Pb<sub>2</sub>AuNi<sub>9</sub> [P4/mmm, tetragonal] was studied in SevenNet-l3i5 (machine-learned potential), where its formation energy per atom equals 0.12 eV per atom.